crystal & symmetry & observed & functional & result \\
\hline
lithium chromium titanium oxide & Imma & - & HSE06 & computed minimum direct energy gap 3.63 eV \\
potassium sulfhydrate & P21/m & KSH (trigonal, R-3m): density 1.7 g/cm³ & r2SCANh & computed minimum direct energy gap 4.51 eV; mass density 1.73 g/cm3 \\
molybdenum(IV) chloride & P-1 & - & r2SCAN+U+rVV10 & computed minimum direct energy gap 0.79 eV \\
Sr2Sn & Pnma & density 4.29 g/cm³ (NiSiTi type, X-ray diffraction) & HSE06 & computed minimum direct energy gap 0.58 eV; mass density 4.23 g/cm3; E_compound − E_competing phases -70 meV/atom \\
KMnF4 & Fdd2 & - & HSE06 & computed minimum direct energy gap 4.63 eV \\
LiInF4 & Pbcn & - & HSE06 & computed minimum direct energy gap 6.63 eV \\
monocalcium silicate & I4/mcm & - & r²SCAN & computed minimum direct energy gap 5.01 eV \\
NaTl2VSe4 & I-4 & - & HSE06 & computed minimum direct energy gap 2.04 eV \\
indium(II) bromide & I41/a & - & HSE06 & computed minimum direct energy gap 3.04 eV \\
TlAgSe & Pnma & - & HSE06 & computed minimum direct energy gap 1.23 eV \\
KAg3Cd(CN)6 & P312 & - & HSE06 & computed minimum direct energy gap 3.56 eV \\
Tl2SeCl4 & P4/mmm & - & HSE06 & computed minimum direct energy gap 2.72 eV \\